Relaxed structures from a DFT study of the aqueous cleavage of the Cd-S bond of Cd(OH)(H2O)2-SH (a cluster model of CdS) by acid hydrolysis with H3O⁺; 3 further explicit waters, hydrolysis

They can include metastable forms and fragments. Learned potentials proposed many of the starting structures.

The reactants' complex (1 Cd, 15 H, 7 O and 1 S atoms, charge +1, singlet), relaxed in B3LYP-D4 in a continuum of water:
24
pbc="F F F"
O 0.17 0.522 1.945
Cd -0.844 -1.51 1.359
O -2.102 -0.588 -0.321
O 0.882 -1.953 -0.086
S -1.757 -2.956 3.085
O -0.302 -0.969 -2.353
O 2.245 0.411 0.249
O 0.696 1.504 -1.722
O -1.298 1.994 0.115
H 0.343 0.635 2.893
H -1.612 -0.785 -1.156
H -2.017 0.39 -0.217
H 0.522 -1.775 -0.989
H -0.833 1.714 0.934
H -0.563 -3.151 3.683
H 1.049 0.557 1.481
H 1.541 -1.231 0.048
H 0.086 -0.061 -2.331
H 3.169 0.69 0.331
H -0.369 -1.226 -3.285
H -0.031 1.849 -1.151
H 0.939 2.226 -2.322
H 1.86 0.902 -0.519
H -1.772 2.811 0.329

The products' complex (1 Cd, 15 H, 7 O and 1 S atoms, charge +1, singlet), relaxed in B3LYP-D4 in a continuum of water:
24
pbc="F F F"
O -0.449 -0.585 1.65
Cd 1.03 0.643 0.428
O 2.772 1.838 1.273
O -0.398 2.422 0.477
S -2.337 -1.636 -0.593
O -2.862 1.4 0.315
O 2.318 -1.279 0.217
O 0.891 0.431 -1.858
O 0.584 -2.272 -1.632
H -0.985 -0.022 2.233
H 2.512 2.468 1.965
H 3.459 1.28 1.674
H -0.248 3.04 -0.256
H 0.65 -2.987 -2.284
H -2.922 -2.546 0.21
H -1.1 -0.971 0.983
H -1.336 2.087 0.37
H -3.452 1.812 -0.335
H 2.373 -1.772 1.051
H -2.808 0.446 0.048
H 0.762 -0.536 -2.019
H 0.106 0.871 -2.223
H 1.793 -1.846 -0.4
H -0.352 -2.285 -1.294

The products' complex (1 Cd, 15 H, 7 O and 1 S atoms, charge +1, singlet), relaxed in B3LYP-D4 in a continuum of water:
24
pbc="F F F"
O 0.157 -1.683 -0.424
Cd -0.609 0.52 -0.387
O -2.828 -0.128 0.039
O -1.266 2.77 -0.4
S 3.247 -1.24 0.263
O 1.171 -1.453 2.689
O 1.571 1.147 -0.934
O -1.127 0.417 -2.68
O -0.271 0.679 1.898
H -0.252 -2.214 0.279
H -2.982 -0.271 0.988
H -3.048 -0.976 -0.382
H 3.431 -2.274 -0.582
H -1.01 3.223 -1.221
H -2.231 2.87 -0.349
H 1.125 -1.633 -0.183
H 1.653 -1.353 3.525
H -2.08 0.507 -2.846
H 1.681 1.292 -1.888
H 1.871 -1.552 1.996
H 2.186 0.394 -0.705
H -0.887 -0.445 -3.061
H 0.282 -0.08 2.234
H 0.217 1.484 2.131

The products' complex (1 Cd, 15 H, 7 O and 1 S atoms, charge +1, singlet), relaxed in B3LYP-D4 in a continuum of water:
24
pbc="F F F"
O -1.649 0.937 0.754
Cd -0.412 -0.749 -0.238
O 0.219 0.513 -2.091
O 0.072 2.706 1.831
S 1.946 2.782 -0.764
O -2.347 -1.466 -1.344
O 1.56 -0.005 0.766
O 0.738 -2.598 -1.136
O -0.969 -2.118 1.589
H -2.21 1.399 0.112
H 0.676 -0.022 -2.76
H 0.884 1.2 -1.797
H 0.764 2.826 1.132
H 3.257 2.494 -0.646
H -0.195 -2.573 1.963
H -1.055 1.635 1.148
H 1.739 0.889 0.361
H -2.184 -1.687 -2.276
H -0.27 3.596 2.006
H -2.715 -2.277 -0.954
H 0.381 -3.447 -0.829
H 1.671 -2.604 -0.864
H 1.433 0.166 1.713
H -1.335 -1.598 2.323

The reactants' complex (1 Cd, 15 H, 7 O and 1 S atoms, charge +1, singlet), relaxed in B3LYP-D4 in a continuum of water:
24
pbc="F F F"
O 2.441 0.428 2.455
Cd -0.567 -0.475 0.256
O -2.393 -1.843 -0.599
O -1.257 0.821 -1.606
S 0.161 -1.873 2.208
O 0.983 1.429 0.414
O 1.4 1.168 -2.272
O 0.889 -1.403 -1.445
O -2.212 0.939 1.32
H 3.317 0.077 2.23
H -2.431 -2.685 -0.118
H -2.236 -2.094 -1.524
H -0.432 1.044 -2.093
H -2.863 1.253 0.671
H -0.675 -1.283 3.087
H 1.851 -0.363 2.496
H -1.789 0.295 -2.223
H 1.611 1.182 1.143
H 1.493 1.46 -1.336
H 0.525 2.229 0.717
H 1.655 -1.867 -1.071
H 1.258 -0.607 -1.891
H 2.005 1.708 -2.802
H -2.732 0.46 1.985
